Relaxed structures from a DFT study of these cases:
- a 2-atom Sb cluster on α-cristobalite SiO2(101) with 2.4 OSiMe3 and 2.4 OH per nm²
- a single Sb adatom on α-cristobalite SiO2(101) with 2.4 OSiMe3 and 2.4 OH per nm²
- a 3-atom Sb cluster on α-cristobalite SiO2(101) with 2.4 OSiMe3 and 2.4 OH per nm²
- a 4-atom Sb cluster on α-cristobalite SiO2(101) with 2.4 OSiMe3 and 2.4 OH per nm²
- a 5-atom Sb cluster on α-cristobalite SiO2(101) with 2.4 OSiMe3 and 2.4 OH per nm²
- a 6-atom Sb cluster on α-cristobalite SiO2(101) with 2.4 OSiMe3 and 2.4 OH per nm²

They can include metastable forms and reference structures, such as a clean host or a free molecule. Learned potentials proposed many of the starting structures, and made any amorphous part.

A slab (C12H48O64Sb4Si36, net moment 2 μB), relaxed in r2SCAN+rVV10 with the first 40 atoms held:
164
Lattice="12.8567 0 0 -2.0524 12.6918 0 0 0 30.6" pbc="T T F"
H 7.08 2.814 2
H 3.353 5.987 2
H -0.375 9.16 2
H 8.755 12.333 2
H 1.73 0.184 2.474
H 10.859 3.357 2.474
H 7.132 6.53 2.474
H 3.405 9.703 2.474
O 5.86 1.102 3.332
O 2.133 4.275 3.332
O 11.262 7.448 3.332
O 7.535 10.621 3.332
Si 6.589 2.542 3.355
Si 2.862 5.715 3.355
Si -0.866 8.888 3.355
Si 8.264 12.061 3.355
Si 2.254 0.294 3.843
O 9.266 0.518 3.774
Si 11.383 3.467 3.843
O 5.539 3.691 3.774
Si 7.656 6.64 3.843
O 1.812 6.864 3.774
Si 3.929 9.813 3.843
O 10.942 10.037 3.774
O 0 2.816 3.898
O 9.129 5.989 3.898
O 5.402 9.162 3.898
O 1.675 12.335 3.898
Si 5.232 0.017 4.345
O 2.383 1.84 4.29
Si 1.505 3.19 4.345
O 11.512 5.013 4.29
Si 10.634 6.363 4.345
O 7.785 8.186 4.29
Si 6.907 9.536 4.345
O 4.058 11.358 4.29
O 7.806 2.577 4.414
O 4.078 5.75 4.414
O 0.351 8.923 4.414
O 9.48 12.096 4.414
Si 9.103 1.722 4.834
Si 5.377 4.891 4.849
Si 1.649 8.069 4.84
O 10.41 2.671 4.867
O 6.681 5.846 4.867
O 2.957 9.016 4.866
Si 10.778 11.235 4.854
O -0.774 12.191 4.866
O 5.284 0.638 5.835
O 1.522 3.807 5.847
O 10.673 7.001 5.829
O 6.933 10.155 5.845
O 8.878 1.115 6.306
O 5.189 4.295 6.338
O 1.432 7.487 6.326
O 10.588 10.64 6.345
O 9.599 5.085 7.233
O 2.12 11.425 7.248
Si 4.841 0.203 7.323
O 0.48 1.903 7.304
Si 10.244 6.566 7.323
O 5.876 8.241 7.273
Si 6.509 9.727 7.344
Si 1.118 3.386 7.355
O 11.098 0.564 7.64
Si 9.605 1.16 7.742
O 3.635 6.939 7.677
O 7.376 3.766 7.756
Si 5.866 4.331 7.807
Si 2.14 7.534 7.775
O -0.105 10.1 7.783
Si -1.613 10.676 7.825
O 3.737 1.242 7.873
O 9.138 7.589 7.899
O 5.401 10.741 7.944
O 0.019 4.402 7.971
O 6.112 0.252 8.314
Si 12.548 0.885 8.287
O 9.709 2.675 8.302
O 2.409 3.45 8.322
Si 8.883 4.062 8.266
O 11.53 6.617 8.294
Si 5.105 7.234 8.279
O 7.777 9.782 8.338
Si 1.392 10.431 8.304
O 5.923 5.845 8.385
O 2.22 9.041 8.367
O -1.538 12.193 8.394
O 8.728 0.259 8.742
Si 3.632 2.53 8.846
O 4.992 3.406 8.796
O 1.278 6.614 8.769
O 10.353 9.764 8.814
Si -0.086 5.751 8.862
Si 9.003 8.876 8.877
Si 5.317 12.081 8.852
O 12.431 1.479 9.791
O 8.944 4.637 9.78
O 5.048 7.83 9.789
O 1.422 11.057 9.801
H 12.047 2.353 9.909
H 4.652 8.697 9.923
H 1.061 11.94 9.934
H 8.421 5.413 10.001
O 3.371 2.002 10.34
O -0.305 5.4 10.416
O 8.732 8.376 10.372
O 5.14 11.713 10.407
H 0.021 8.507 10.547
H 7.636 2.188 10.661
H 5.954 1.718 10.92
H 11.17 8.187 10.86
H 9.892 0.407 11.248
H 6.817 6.077 11.177
H 3.851 4.93 11.281
C -0.686 8.115 11.284
H 6.371 9.882 11.296
C 6.951 1.702 11.362
H 0.899 3.594 11.42
H 2.233 6.782 11.628
Si 5.459 12.659 11.75
H 5.215 3.945 11.812
Si -0.204 6.385 11.763
Si 3.142 2.618 11.871
Si 8.041 8.119 11.854
H 0.793 1.941 12.026
C 4.164 4.171 12.003
H 8.332 5.616 12.007
C 7.514 6.337 11.982
C 9.341 0.007 12.102
C 1.325 2.889 12.134
C 6.537 9.181 12.113
H 5.64 8.567 12.212
H -0.64 8.78 12.15
H 6.93 2.318 12.266
H 7.704 11.72 12.342
C 1.538 6.462 12.409
H 10.498 5.549 12.639
H 3.281 0.351 12.837
H 1.89 5.513 12.809
H 6.954 6.212 12.915
H 3.456 11.757 12.873
H 9.535 0.668 12.953
H 4.096 4.618 12.999
C 11.524 5.59 13.011
H 9.643 9.586 13.024
H 6.652 9.759 13.031
H 4.789 1.23 13.109
C 3.706 1.328 13.083
H 1.139 3.267 13.143
H 11.847 4.562 13.195
H 1.586 7.202 13.213
H 10.154 7.903 13.178
C 9.287 8.562 13.163
C 4.499 11.908 13.155
H 4.908 10.938 13.437
H 11.521 6.12 13.967
H 4.519 12.55 14.04
H 3.371 1.587 14.091
H 8.808 8.507 14.145
Sb 8.66 3.525 14.731
Sb 6.096 3.315 15.72
Sb 6.189 6.055 16.016
Sb 8.914 5.757 16.322

A slab (C12H48O64Sb4Si36, net moment 2 μB), relaxed in r2SCAN+rVV10 with the first 40 atoms held:
164
Lattice="12.8567 0 0 -2.0524 12.6918 0 0 0 30.6" pbc="T T F"
H 7.08 2.814 2
H 3.353 5.987 2
H -0.375 9.16 2
H 8.755 12.333 2
H 1.73 0.184 2.474
H 10.859 3.357 2.474
H 7.132 6.53 2.474
H 3.405 9.703 2.474
O 5.86 1.102 3.332
O 2.133 4.275 3.332
O 11.262 7.448 3.332
O 7.535 10.621 3.332
Si 6.589 2.542 3.355
Si 2.862 5.715 3.355
Si -0.866 8.888 3.355
Si 8.264 12.061 3.355
Si 2.254 0.294 3.843
O 9.266 0.518 3.774
Si 11.383 3.467 3.843
O 5.539 3.691 3.774
Si 7.656 6.64 3.843
O 1.812 6.864 3.774
Si 3.929 9.813 3.843
O 10.942 10.037 3.774
O 0 2.816 3.898
O 9.129 5.989 3.898
O 5.402 9.162 3.898
O 1.675 12.335 3.898
Si 5.232 0.017 4.345
O 2.383 1.84 4.29
Si 1.505 3.19 4.345
O 11.512 5.013 4.29
Si 10.634 6.363 4.345
O 7.785 8.186 4.29
Si 6.907 9.536 4.345
O 4.058 11.358 4.29
O 7.806 2.577 4.414
O 4.078 5.75 4.414
O 0.351 8.923 4.414
O 9.48 12.096 4.414
Si 9.103 1.722 4.835
Si 5.377 4.891 4.849
Si 1.649 8.069 4.84
O 10.41 2.671 4.867
O 6.681 5.845 4.867
O 2.957 9.016 4.866
Si 10.778 11.235 4.854
O -0.774 12.191 4.866
O 5.284 0.638 5.835
O 1.52 3.806 5.848
O 10.673 7 5.829
O 6.936 10.155 5.844
O 8.878 1.115 6.307
O 5.187 4.295 6.337
O 1.432 7.487 6.326
O 10.589 10.639 6.345
O 9.615 5.074 7.234
O 2.131 11.415 7.243
Si 4.848 0.195 7.323
O 0.491 1.895 7.305
Si 10.253 6.559 7.323
O 5.892 8.23 7.269
Si 6.518 9.718 7.342
Si 1.125 3.38 7.358
O 11.103 0.566 7.634
Si 9.607 1.155 7.742
O 7.382 3.768 7.741
O 3.643 6.943 7.663
Si 5.87 4.326 7.803
Si 2.146 7.531 7.771
O -0.1 10.101 7.778
Si -1.609 10.672 7.824
O 3.743 1.228 7.884
O 9.145 7.576 7.908
O 5.406 10.727 7.945
O 0.026 4.389 7.985
O 6.123 0.243 8.309
Si 12.551 0.881 8.286
O 9.705 2.667 8.311
O 2.422 3.443 8.316
Si 8.886 4.059 8.264
O 11.545 6.613 8.285
Si 5.111 7.23 8.274
O 7.788 9.775 8.333
Si 1.397 10.427 8.301
O 5.921 5.837 8.389
O 2.219 9.035 8.37
O -1.541 12.186 8.398
O 8.738 0.243 8.74
Si 3.641 2.523 8.847
O 5.004 3.393 8.792
O 1.292 6.601 8.764
O 10.362 9.753 8.811
Si 5.325 12.069 8.85
Si -0.076 5.747 8.864
Si 9.01 8.868 8.878
O 12.43 1.478 9.789
O 8.936 4.638 9.776
O 5.046 7.83 9.781
O 1.427 11.058 9.796
H 12.042 2.351 9.903
H 4.657 8.701 9.91
H 1.071 11.943 9.925
H 8.423 5.424 9.986
O 3.379 2.004 10.344
O -0.3 5.415 10.421
O 8.735 8.374 10.373
O 5.144 11.697 10.403
H 0.046 8.524 10.518
H 7.643 2.166 10.67
H 5.958 1.705 10.928
H 11.198 8.211 10.85
H 6.842 6.061 11.23
H 9.889 0.385 11.279
H 3.899 4.922 11.299
C -0.654 8.141 11.265
H 6.379 9.877 11.324
C 6.955 1.682 11.37
H 0.919 3.619 11.412
H 2.265 6.787 11.578
H 5.24 3.917 11.849
Si -0.173 6.413 11.756
Si 5.452 12.635 11.754
Si 3.149 2.618 11.876
Si 8.06 8.119 11.864
H 0.792 1.966 12.015
C 4.189 4.157 12.025
H 8.385 5.617 12.014
C 7.56 6.331 12.013
C 1.334 2.908 12.127
H -0.599 8.814 12.125
C 6.536 9.153 12.122
C 7.279 12.666 12.123
H 5.646 8.524 12.18
H 6.938 2.295 12.276
C 1.58 6.486 12.374
H 7.689 11.682 12.352
H 10.538 5.599 12.67
H 3.249 0.347 12.843
H 1.928 5.539 12.784
H 3.434 11.729 12.844
H 9.52 0.621 12.986
H 4.113 4.602 13.02
C 11.569 5.641 13.029
H 7.03 6.206 12.964
H 9.636 9.631 13.012
H 4.772 1.201 13.111
C 3.691 1.318 13.086
H 1.145 3.287 13.135
H 6.624 9.702 13.061
C 4.473 11.874 13.141
H 11.891 4.614 13.224
H 1.647 7.238 13.166
H 10.196 7.964 13.156
C 9.311 8.597 13.156
H 4.876 10.9 13.417
H 11.579 6.185 13.977
H 4.483 12.507 14.032
H 3.362 1.583 14.095
H 8.848 8.528 14.145
Sb 8.832 3.486 14.714
Sb 6.324 2.98 15.739
Sb 6.091 5.712 16.015
Sb 8.836 5.744 16.292

A slab (C12H48O64Sb4Si36, net moment 2 μB), relaxed in r2SCAN+rVV10 with the first 40 atoms held:
164
Lattice="12.8567 0 0 -2.0524 12.6918 0 0 0 30.6" pbc="T T F"
H 7.08 2.814 2
H 3.353 5.987 2
H -0.375 9.16 2
H 8.755 12.333 2
H 1.73 0.184 2.474
H 10.859 3.357 2.474
H 7.132 6.53 2.474
H 3.405 9.703 2.474
O 5.86 1.102 3.332
O 2.133 4.275 3.332
O 11.262 7.448 3.332
O 7.535 10.621 3.332
Si 6.589 2.542 3.355
Si 2.862 5.715 3.355
Si -0.866 8.888 3.355
Si 8.264 12.061 3.355
Si 2.254 0.294 3.843
O 9.266 0.518 3.774
Si 11.383 3.467 3.843
O 5.539 3.691 3.774
Si 7.656 6.64 3.843
O 1.812 6.864 3.774
Si 3.929 9.813 3.843
O 10.942 10.037 3.774
O 0 2.816 3.898
O 9.129 5.989 3.898
O 5.402 9.162 3.898
O 1.675 12.335 3.898
Si 5.232 0.017 4.345
O 2.383 1.84 4.29
Si 1.505 3.19 4.345
O 11.512 5.013 4.29
Si 10.634 6.363 4.345
O 7.785 8.186 4.29
Si 6.907 9.536 4.345
O 4.058 11.358 4.29
O 7.806 2.577 4.414
O 4.078 5.75 4.414
O 0.351 8.923 4.414
O 9.48 12.096 4.414
Si 9.103 1.721 4.836
Si 5.377 4.891 4.849
Si 1.649 8.069 4.84
O 10.41 2.671 4.868
O 6.681 5.845 4.867
O 2.957 9.016 4.866
Si 10.778 11.235 4.855
O -0.774 12.191 4.866
O 5.283 0.639 5.835
O 1.519 3.805 5.849
O 10.672 7.001 5.829
O 6.939 10.155 5.843
O 8.879 1.115 6.309
O 5.186 4.294 6.337
O 1.432 7.487 6.326
O 10.59 10.639 6.345
O 9.62 5.074 7.236
O 2.134 11.414 7.243
Si 4.85 0.195 7.323
O 0.492 1.895 7.309
Si 10.256 6.559 7.324
O 5.896 8.229 7.268
Si 6.521 9.717 7.341
Si 1.128 3.379 7.361
O 11.104 0.566 7.637
Si 9.607 1.154 7.745
O 7.383 3.767 7.737
O 3.645 6.943 7.66
Si 5.872 4.326 7.802
Si 2.148 7.53 7.77
O -0.098 10.101 7.78
Si -1.608 10.672 7.825
O 3.744 1.224 7.889
O 9.147 7.574 7.911
O 5.407 10.726 7.938
O 0.029 4.386 7.994
O 6.127 0.243 8.309
Si 12.552 0.881 8.289
O 9.704 2.666 8.314
O 2.426 3.442 8.319
Si 8.886 4.058 8.263
O 11.55 6.615 8.283
Si 5.113 7.229 8.272
O 7.79 9.775 8.333
Si 1.4 10.427 8.301
O 5.923 5.837 8.389
O 2.221 9.034 8.37
O -1.539 12.186 8.4
O 8.739 0.241 8.742
O 5.009 3.391 8.791
O 1.297 6.599 8.764
O 10.364 9.752 8.812
Si 5.327 12.065 8.847
Si 3.646 2.521 8.85
Si -0.073 5.749 8.866
Si 9.011 8.868 8.879
O 12.432 1.477 9.793
O 8.931 4.636 9.776
O 5.047 7.83 9.779
O 1.431 11.059 9.796
H 12.049 2.352 9.908
H 4.655 8.7 9.908
H 1.08 11.946 9.925
H 8.424 5.426 9.983
O 3.387 2.007 10.35
O -0.3 5.428 10.426
O 8.734 8.376 10.375
O 5.143 11.684 10.397
H 0.055 8.538 10.492
H 7.649 2.145 10.689
H 11.211 8.233 10.847
H 5.957 1.699 10.929
H 9.873 0.353 11.321
H 3.922 4.935 11.28
H 6.871 6.053 11.269
C -0.637 8.163 11.251
H 6.367 9.862 11.344
C 6.95 1.665 11.38
H 0.936 3.644 11.404
H 2.284 6.791 11.539
H 5.258 3.926 11.834
Si -0.154 6.439 11.751
Si 5.429 12.611 11.759
Si 3.162 2.638 11.876
Si 8.073 8.124 11.871
H 0.805 1.994 12.012
C 4.209 4.174 12.009
H 8.432 5.625 12.023
C 7.6 6.33 12.038
C 1.347 2.935 12.124
H -0.569 8.844 12.103
C 6.53 9.129 12.133
H 5.651 8.483 12.173
C 7.25 12.634 12.158
H 6.932 2.273 12.289
C 1.606 6.51 12.348
H 7.654 11.649 12.392
H 10.564 5.65 12.707
H 1.952 5.569 12.771
H 3.384 11.717 12.8
H 3.246 0.387 12.895
H 9.482 0.589 13.023
H 4.136 4.625 13.003
C 11.6 5.686 13.048
H 7.09 6.2 12.998
H 9.626 9.676 12.996
H 4.782 1.229 13.129
C 3.701 1.358 13.109
H 1.156 3.319 13.13
H 1.688 7.276 13.125
H 10.224 8.023 13.143
C 9.325 8.636 13.15
H 6.599 9.665 13.081
C 4.421 11.835 13.116
H 11.918 4.659 13.246
H 4.804 10.845 13.367
H 11.631 6.239 13.99
H 4.429 12.441 14.026
H 3.384 1.653 14.113
H 8.877 8.563 14.145
Sb 8.973 3.43 14.728
Sb 6.551 2.666 15.801
Sb 6.003 5.358 16.003
Sb 8.728 5.72 16.239

A slab (C12H48O64Sb4Si36), relaxed in r2SCAN+rVV10 with the first 40 atoms held:
164
Lattice="12.8567 0 0 -2.0524 12.6918 0 0 0 30.6" pbc="T T F"
H 7.08 2.814 2
H 3.353 5.987 2
H -0.375 9.16 2
H 8.755 12.333 2
H 1.73 0.184 2.474
H 10.859 3.357 2.474
H 7.132 6.53 2.474
H 3.405 9.703 2.474
O 5.86 1.102 3.332
O 2.133 4.275 3.332
O 11.262 7.448 3.332
O 7.535 10.621 3.332
Si 6.589 2.542 3.355
Si 2.862 5.715 3.355
Si -0.866 8.888 3.355
Si 8.264 12.061 3.355
Si 2.254 0.294 3.843
O 9.266 0.518 3.774
Si 11.383 3.467 3.843
O 5.539 3.691 3.774
Si 7.656 6.64 3.843
O 1.812 6.864 3.774
Si 3.929 9.813 3.843
O 10.942 10.037 3.774
O 0 2.816 3.898
O 9.129 5.989 3.898
O 5.402 9.162 3.898
O 1.675 12.335 3.898
Si 5.232 0.017 4.345
O 2.383 1.84 4.29
Si 1.505 3.19 4.345
O 11.512 5.013 4.29
Si 10.634 6.363 4.345
O 7.785 8.186 4.29
Si 6.907 9.536 4.345
O 4.058 11.358 4.29
O 7.806 2.577 4.414
O 4.078 5.75 4.414
O 0.351 8.923 4.414
O 9.48 12.096 4.414
Si 9.104 1.723 4.834
Si 5.377 4.892 4.846
Si 1.648 8.067 4.842
O 10.411 2.672 4.867
O 6.682 5.846 4.867
O 2.956 9.016 4.867
Si 10.778 11.234 4.856
O -0.774 12.191 4.867
O 5.272 0.629 5.839
O 1.535 3.801 5.849
O 10.681 7.008 5.827
O 6.918 10.161 5.843
O 8.887 1.123 6.309
O 5.187 4.294 6.332
O 1.429 7.48 6.327
O 10.592 10.638 6.348
O 9.647 5.058 7.203
Si 4.862 0.186 7.335
O 0.548 1.869 7.315
Si 10.273 6.546 7.318
O 5.884 8.23 7.264
Si 6.515 9.716 7.343
O 2.154 11.4 7.279
Si 1.16 3.363 7.36
O 11.131 0.591 7.618
Si 9.63 1.162 7.737
O 7.402 3.777 7.71
O 3.643 6.923 7.656
Si 5.888 4.325 7.788
Si 2.145 7.51 7.773
O -0.094 10.095 7.78
Si -1.608 10.657 7.83
O 3.756 1.206 7.916
O 9.157 7.543 7.921
O 0.047 4.358 7.982
O 5.416 10.715 7.987
Si 8.901 4.065 8.243
O 6.158 0.253 8.294
Si 12.577 0.876 8.29
O 9.709 2.669 8.325
O 2.459 3.442 8.316
O 11.565 6.587 8.282
Si 5.109 7.221 8.265
O 7.805 9.763 8.306
Si 1.401 10.406 8.318
O 5.931 5.834 8.38
O 2.221 9.011 8.379
O -1.545 12.165 8.419
O 8.779 0.228 8.727
O 5.044 3.375 8.776
O 1.301 6.575 8.771
O 10.367 9.725 8.811
Si 3.674 2.519 8.856
Si -0.064 5.713 8.864
Si 9.009 8.848 8.874
Si 5.351 12.082 8.858
O 8.941 4.682 9.743
O 12.45 1.477 9.792
O 5.039 7.82 9.772
O 1.421 11.008 9.825
H 12.085 2.36 9.902
H 8.42 5.47 9.924
H 4.632 8.682 9.898
H 1.029 11.873 9.982
O 3.432 2.042 10.372
O -0.297 5.345 10.411
O 8.692 8.365 10.366
O 5.17 11.777 10.425
H 7.868 2.223 10.575
H -0.085 8.443 10.58
H 11.061 8.049 10.773
H 6.164 1.895 10.904
H 3.644 5.113 10.943
H 10.025 0.335 11.219
H 6.72 6.08 11.166
C 7.174 1.814 11.313
C -0.826 8.02 11.266
H 6.322 9.891 11.261
H 0.881 3.557 11.451
H 5.126 4.296 11.45
Si 7.619 0.051 11.733
C 4.077 4.465 11.71
Si 3.22 2.816 11.835
Si -0.32 6.308 11.778
H 2.094 6.855 11.838
Si 7.971 8.108 11.836
H 0.965 1.896 12.032
H 8.239 5.604 11.972
C 7.427 6.332 11.962
H -0.877 8.687 12.131
C 6.478 9.192 12.082
C 7.398 12.669 12.077
H 7.236 2.456 12.196
C 1.392 2.894 12.152
H 5.576 8.586 12.178
H 7.749 11.666 12.323
H 10.366 5.38 12.515
C 1.37 6.439 12.542
H 4.052 5.01 12.655
H 9.688 0.628 12.924
H 1.753 5.488 12.906
C 11.365 5.461 12.947
H 6.881 6.213 12.903
H 3.502 12.088 12.876
H 9.581 9.536 13.037
H 6.593 9.774 12.998
H 3.667 0.762 13.125
H 5.095 1.803 13.119
H 11.72 4.447 13.145
C 4.559 12.085 13.148
C 4.007 1.799 13.172
H 1.178 3.233 13.168
H 10.06 7.844 13.18
C 9.204 8.517 13.164
H 1.309 7.123 13.395
H 4.835 11.057 13.384
Sb 1.023 10.378 13.833
H 11.289 5.981 13.904
H 8.717 8.469 14.142
Sb -1.3 11.966 14.05
H 4.67 12.685 14.054
H 3.715 2.189 14.151
Sb -0.979 9.712 15.716
Sb 0.637 11.994 16.111

A slab (C12H48O64Sb4Si36), relaxed in r2SCAN+rVV10 with the first 40 atoms held:
164
Lattice="12.8567 0 0 -2.0524 12.6918 0 0 0 30.6" pbc="T T F"
H 7.08 2.814 2
H 3.353 5.987 2
H -0.375 9.16 2
H 8.755 12.333 2
H 1.73 0.184 2.474
H 10.859 3.357 2.474
H 7.132 6.53 2.474
H 3.405 9.703 2.474
O 5.86 1.102 3.332
O 2.133 4.275 3.332
O 11.262 7.448 3.332
O 7.535 10.621 3.332
Si 6.589 2.542 3.355
Si 2.862 5.715 3.355
Si -0.866 8.888 3.355
Si 8.264 12.061 3.355
Si 2.254 0.294 3.843
O 9.266 0.518 3.774
Si 11.383 3.467 3.843
O 5.539 3.691 3.774
Si 7.656 6.64 3.843
O 1.812 6.864 3.774
Si 3.929 9.813 3.843
O 10.942 10.037 3.774
O 0 2.816 3.898
O 9.129 5.989 3.898
O 5.402 9.162 3.898
O 1.675 12.335 3.898
Si 5.232 0.017 4.345
O 2.383 1.84 4.29
Si 1.505 3.19 4.345
O 11.512 5.013 4.29
Si 10.634 6.363 4.345
O 7.785 8.186 4.29
Si 6.907 9.536 4.345
O 4.058 11.358 4.29
O 7.806 2.577 4.414
O 4.078 5.75 4.414
O 0.351 8.923 4.414
O 9.48 12.096 4.414
Si 9.103 1.722 4.834
Si 5.377 4.891 4.848
Si 1.649 8.069 4.84
O 10.41 2.671 4.867
O 6.681 5.846 4.866
O 2.957 9.016 4.866
Si 10.778 11.235 4.854
O -0.774 12.191 4.865
O 5.283 0.636 5.835
O 1.522 3.805 5.847
O 10.673 7 5.829
O 6.932 10.153 5.845
O 8.877 1.117 6.306
O 5.188 4.296 6.337
O 1.432 7.488 6.326
O 10.587 10.641 6.344
O 9.594 5.082 7.228
O 2.113 11.422 7.245
Si 4.837 0.2 7.322
O 0.474 1.901 7.3
Si 10.241 6.563 7.321
O 5.871 8.239 7.27
Si 6.505 9.724 7.343
Si 1.114 3.383 7.354
O 11.092 0.564 7.645
Si 9.599 1.16 7.744
O 3.63 6.94 7.681
O 7.371 3.765 7.758
Si 5.861 4.331 7.807
Si 2.135 7.535 7.776
O -0.11 10.1 7.789
Si -1.618 10.677 7.827
O 3.732 1.239 7.87
O 9.135 7.587 7.897
O 5.397 10.738 7.942
O 0.015 4.399 7.97
O 6.104 0.246 8.317
Si 12.544 0.885 8.287
O 9.703 2.675 8.306
O 2.403 3.444 8.324
Si 8.879 4.063 8.264
O 11.524 6.612 8.294
Si 5.101 7.234 8.28
O 7.77 9.776 8.34
Si 1.388 10.431 8.305
O 5.917 5.844 8.387
O 2.214 9.04 8.37
O -1.544 12.192 8.396
O 8.721 0.259 8.74
Si 3.628 2.526 8.844
O 4.986 3.403 8.793
O 1.271 6.612 8.767
O 10.346 9.764 8.813
Si -0.09 5.748 8.861
Si 8.999 8.872 8.876
Si 5.312 12.077 8.851
O 12.431 1.485 9.79
O 8.942 4.645 9.776
O 5.048 7.833 9.787
O 1.423 11.062 9.799
H 12.046 2.358 9.905
H 4.654 8.701 9.92
H 1.067 11.947 9.93
H 8.425 5.427 9.989
O 3.371 1.995 10.338
O -0.307 5.396 10.415
O 8.729 8.369 10.37
O 5.139 11.708 10.406
H 0.01 8.5 10.534
H 7.634 2.184 10.654
H 5.953 1.713 10.92
H 11.163 8.181 10.863
H 9.892 0.408 11.241
H 6.81 6.071 11.18
H 3.853 4.921 11.267
C -0.69 8.111 11.279
H 6.371 9.879 11.296
C 6.953 1.699 11.359
H 0.9 3.593 11.417
H 2.231 6.782 11.618
Si 5.461 12.656 11.748
H 5.216 3.94 11.805
Si -0.204 6.382 11.761
Si 3.142 2.614 11.869
Si 8.038 8.113 11.853
H 0.792 1.941 12.025
C 4.165 4.168 11.996
H 8.325 5.608 12.006
C 7.509 6.331 11.983
C 9.344 0.002 12.095
C 1.326 2.888 12.132
H -0.638 8.78 12.142
C 6.536 9.178 12.113
H 5.639 8.565 12.213
H 6.934 2.318 12.262
H 7.708 11.713 12.326
C 1.54 6.462 12.402
H 10.499 5.55 12.643
H 3.281 0.348 12.836
H 1.894 5.514 12.801
H 9.542 0.657 12.95
H 6.951 6.208 12.918
H 3.461 11.755 12.876
H 4.097 4.622 12.988
C 11.526 5.588 13.012
H 9.641 9.581 13.022
H 6.654 9.755 13.031
H 4.789 1.228 13.109
C 3.705 1.326 13.082
H 1.141 3.268 13.14
H 11.849 4.56 13.195
H 1.59 7.204 13.205
H 10.153 7.899 13.173
C 9.286 8.556 13.161
C 4.504 11.908 13.157
H 4.914 10.94 13.444
H 11.528 6.119 13.968
H 4.523 12.555 14.038
H 3.37 1.585 14.089
H 8.808 8.5 14.143
Sb 8.685 3.499 14.73
Sb 6.097 3.309 15.702
Sb 6.2 6.059 16.027
Sb 8.94 5.761 16.307
